Simulation summary

The reaction O-H* + Ru(EtCp)2 → O-Ru(EtCp)* + EtCpH (Ru(EtCp)2 = bis(ethylcyclopentadienyl)ruthenium) at a full inhibitor layer of aniline (bound by aniline + OH* → C6H6N* + H2O; 4.5 per nm²) on a-Al2O3 (7.2 OH/nm²) (cell footprint 1.11 nm²) was studied in r2SCAN+rVV10 (remark: not checked against measurements; from a constrained structure, not a true saddle; one patch of a glass that a learned potential made; the slab has a lower form), where its ΔE_TS (vs. separated reactants) equals 8.68 eV, its reaction barrier from the adsorbed state equals 9.37 eV and its E_TS(inhibited) − E_TS(uninhibited), each at its best site equals 7.82 eV. H in an interstitial site at the intrinsic (111) stacking fault in Rh (space group Fm-3m) was studied in RPBE on r2SCAN geometries (remark: not checked against measurements), where its segregation energy for the most stable site in the planar fault, with negative values meaning binding equals 0.020 eV. a free-standing (110) film of 10 cation layers cut from rock salt (Fm-3m) MgO (2×2 cell, with 7 H2O taken up on each face per 50 Å² cell) was studied in r2SCAN on r2SCAN+rVV10 geometries (remark: not checked against measurements; some molecules are loosely bound and turn easily; sensitive to the arrangement of H), where its absolute vacuum-level difference between the two surfaces equals 0.01 eV. the I–Pt pair (neutral atoms, isolated) (lowest potential curve found, separated-atom asymptote set to zero) was studied in scalar-relativistic ωB97M-V (remark: not checked against measurements; lacks spin-orbit coupling, which matters here), where its pair potential V(r) at r = 2 Å equals 0.010 eV and its pair potential V(r) at r = 2.2 Å equals -2.188 eV. Within HSE06 hybrid DFT, a vacancy of Si next to interstitial H in alpha-quartz SiO2 (space group P3221) (charge -2, spin 1/2, about C1 symmetry, nucleus: O with 2 Si at 1.58 to 1.87 Å, 2.3 Å from the atom with the most spin) is found to have a ¹⁷O A-tensor eigenvalue of smallest magnitude of -49.5 MHz, a ¹⁷O principal hyperfine coupling constant (middle by magnitude) of -49.6 MHz, a largest-magnitude principal value of the ¹⁷O hyperfine tensor of -86.1 MHz and a core-polarization contribution to the ¹⁷O isotropic hyperfine coupling constant of 8.94 MHz. Within r2SCAN meta-GGA, an In atom (bonded to 4 O; to 5 O without the defect; 2.50 Å from the defect) at an O vacancy holding one H (charge +1; as H on metal; the missing O was bonded to 3 In and 1 Ga; nearest metals Ga at 1.8 Å, In at 2.4 Å, In at 2.5 Å, In at 2.5 Å and Ga at 3.6 Å) in amorphous In-Ga-Zn oxide (In:Ga:Zn = 2:1:2) (remark: not checked against measurements; a learned potential made the glass; without the cell's charged background, about 0.2 eV higher per unit of positive charge; with the core hole its sign may differ) is found to have an initial-state contribution to the In 1s binding energy shift from the average over In atoms in the defect-free film of 0.42 eV and an initial-state chemical shift of the In 1s XPS binding energy from the same atom's defect-free value of 0.35 eV. Within RPBE, B33 NiTi (a < c < b) is found to have a lattice parameter a of 2.965 Å, a b-axis lattice constant of 9.481 Å and a c-axis length of 4.047 Å. Within r2SCAN+rVV10, the reaction Ge-S + H2O → Ge-OH + H-S of one molecule with one Ge-S bond in amorphous phase of GeS2 (a single typical 2.26 Å bond between the attacked Ge (bound to 4 S) and the leaving S (bound to 2 Ge, bond angle 82°)) (remark: this method missed its lab check on reaction energies; a learned potential made the glass) is found to have a reaction energy ΔE referenced to the isolated molecule and the bare glass, negative if favorable of 0.08 eV. A vacant Li site in AlLi (space group Fd-3m) was studied in RPBE (remark: the same calculation in r2SCAN missed its lab check on diffusion in compounds), where its migration barrier equals 0.11 eV. aqueous complex formation ([Pd(H2O)4]^2+ + C3H3N2^- = [Pd(C3H4N2)(OH)(H2O)2]^+ + H2O) (ligand, in any protonation state: pyrazole) was studied in LC-ωPBE-D3(BJ)/SMD//B3LYP-D4 with no outer waters (remark: the same calculation in ωB97M-V/SMD missed its lab check; the method's mean absolute error on like measurements is 8.8 log units), where its common logarithm of the equilibrium binding constant at 25 °C equals 32.9. the surface reaction chain-C6(ads) → CCCC(ads) + C2(ads) on the (111) surface of Al3Sc terminated by Al and Sc (chain-C6: a chain of bare carbon atoms) was studied in RPBE//rev-vdW-DF2 (remark: not checked against measurements; the surface itself rearranges), where its reaction energy for separately adsorbed reactants and products equals 0.22 eV. Within HSE06 hybrid DFT, the complex formed by a vacant Ga site and N on the O site in β-Ga2O3 (space group C2/m) (charge -1, spin 1/2, on the Ga site with 4 O at a mean 1.84 Å and the O site with 3 Ga at a mean 1.87 Å, about C1 symmetry, nucleus: Ga with 3 O at 1.83 to 1.88 Å and 1 N at 1.93 Å, 1.93 Å from the atom with the most spin) (remark: this charge is never the stable one) is found to have a ⁶⁹Ga quadrupole coupling constant of 37.1 MHz, a η_EFG of 0.52, a Voronoi spin population of the atom of 0.005 electrons, a PAW-sphere s spin population of the atom of -0.006 electrons, a p contribution to the site's PAW-sphere spin magnetisation of -0.003 electrons and a d-orbital spin population in the atom's PAW sphere of 0.009 electrons.